gallium nitride, interstitial Au atom, 0 charge state, S = 1/2, symmetry close to C1 | PBEsol on HSE06 geometries | spin population summed over all Au atoms 0.01 electrons | spin population summed over all Ga atoms 0.49 electrons | spin population summed over all N atoms 0.50 electrons
reaction IrF2* + H* → IrF* + HF* on Si-terminated IrSi(011) (axes b < a < c) precovered with 10.2 F per nm², 1.57 nm² surface supercell | optB88-vdW//rev-vdW-DF2 (remark: the same calculation in rev-vdW-DF2 missed its lab check on clean surfaces' barriers; the layer has a lower arrangement that the search missed; the surface itself rearranges; the search may have missed a lower arrangement of the layer; may include a further rebuilding of the surface; the clean surface's value is doubtful) | change in transition-state energy from the clean surface, with both energies relative to the gas 1.36 eV
β-gallium oxide, Se at the O position, 4-fold Ga-coordinated O site, mean distance 2.01 Å, total magnetic moment 0 μB for q = +4 and 1 μB for q = +3, metastable configuration for q = +3 | DFT-r2SCAN (remark: it has rearranged away from the named sites; one charge is never the lowest (negative U); an unsure charge correction; the host also self-traps holes; from an extrapolated curve; such barriers missed their lab check, and real ones can be far lower) | Marcus barrier for valence-band hole capture by the +3 charge state 0.04 eV
aqueous H₂O₂ oxidation, with HF participating, of the Si–Ge bond in a cluster mimicking SiGe (SiH(OH)₂-GeH₃), stepwise oxidation by 1 molar preassociated etchant with 3 added explicit waters | ωB97M-V/SMD//B3LYP-D4 (remark: this method missed its lab check) | product-complex free energy at 25 °C, referenced to the free reactants -467.2 kJ/mol
a single Zn adatom on Ge(100)-(2×1), with one H on each dimer atom | r2SCAN+rVV10 | adatom–H bond length (shortest) at the lowest-barrier diffusion transition state 2.59 Å | transition-state height above the clean surface's topmost atom, for the lowest-barrier hop 1.32 Å | Bader charge at the saddle point of the lowest-barrier hop 0.04 e | absolute value of the Hirshfeld-projected spin moment on the adatom, easiest-hop TS 0.00 μB
molybdenum (space group Im3̄m), Cu-F complex (substitutional Cu and off-center substitutional F on two Mo sites), 108-site supercell, pair separation 2.58 Å, lattice-site separation 2.73 Å, 1 common host neighbor, F coordinated by 4 Mo | DFT-r2SCAN | closest F-Mo contact 2.17 Å | displacement of F from the ideal lattice site 1.07 Å
single Rh impurity atom in low-density glassy SiO₂, defect charge +1, ensemble average over cells | DFT-r2SCAN (remark: the glass is a bond-switching model) | Bader charge of Rh at the transition state of migration 0.77 e | transition-state total magnetic moment for migration 2 μB | nearest-neighbour distance of Rh at the migration saddle point 2.29 Å | saddle-point strain energy of the amorphous network during migration 0.42 eV
h-boron nitride, pair made of B on the N site and Be at the B position, at the measured lattice, charge +3, atom: Be with 3 N at 1.73 to 1.78 Å and 1 B at 2.00 Å, part of the defect | r2SCAN ΔSCF (remark: such values missed their lab check, which had only other elements; functionals differ on Be's initial-state shifts) | initial-state component of the Be 1s XPS chemical shift, referenced to beryllium substituting for boron in the -1 charge state 8.64 eV | core-hole screening contribution to the Be 1s binding-energy shift with respect to substitutional Be_B with charge -1 -0.64 eV